First-principles data

We ran DD-RSH-CAM on the Ta_i defect in macedonite (PbTiO3) (remark: a lower state may be missing; a less sure level; an unsure finite-size correction; the guest may have taken a host atom's site; this method missed its lab check on levels) and found that its E_ZPL (hole capture, initial charge +4) is 2.01 eV, its lattice reorganization energy λ (h⁺ capture, initial q = +4) is 1.04 eV, its average vibrational quantum for hole capture by a center of charge +4 is 68 meV, its lower limit of the Huang-Rhys parameter for hole capture at q = +4 is 15.2, its classical activation energy for non-radiative capture of a hole by the defect with charge +4 is 0.23 eV and its emission maximum assuming radiative hole capture by a center of charge +4 is 0.97 eV.
We ran HSE06 on interstitial Na in ZrO2 [P42/nmc] (remark: a lower state may be missing; this method missed its lab check on levels) and found that its E_ZPL (hole capture, initial charge 0) is 5.51 eV, its lattice reorganization energy λ (h⁺ capture, initial q = 0) is 0.89 eV, its average vibrational quantum for hole capture by a center of charge 0 is 72 meV, its lower limit of the Huang-Rhys parameter for hole capture at q = 0 is 12.3, its classical activation energy for non-radiative capture of a hole by the defect with charge 0 is 6.03 eV and its emission maximum assuming radiative hole capture by a center of charge 0 is 4.63 eV.
We ran r2SCAN with HSE06 band edges on the Cr_Si defect in sinoite (Si2ON2) (remark: this method missed its lab check on levels) and found that its E_ZPL (hole capture, initial charge -1) is 3.73 eV, its lattice reorganization energy λ (h⁺ capture, initial q = -1) is 1.11 eV, its average vibrational quantum for hole capture by a center of charge -1 is 87 meV, its lower limit of the Huang-Rhys parameter for hole capture at q = -1 is 12.7, its classical activation energy for non-radiative capture of a hole by the defect with charge -1 is 1.56 eV and its full width at half maximum of the emission band at 300 K for hole capture at charge -1 is 0.76 eV.
When the B_N defect in ordered In0.125Al0.875N [Cm] (chemically ordered alloy, 2a site, 4 Al neighbors, mean bond length 1.94 Å) is calculated with DD-RSH-CAM, the 0–0 transition energy for electron capture starting from charge state +1 is 2.87 eV, the reorganisation energy λ for electron capture by a centre of charge +1 is 0.83 eV, the ⟨ħω⟩ (e⁻ capture, initial q = +1) is 66 meV, the lower bound on the HR factor for electron capture at charge +1 is 12.6, the classical barrier height Eb for radiationless electron capture at defect charge +1 is 1.26 eV and the luminescence band maximum for radiative capture of an electron by the defect with charge +1 is 2.04 eV.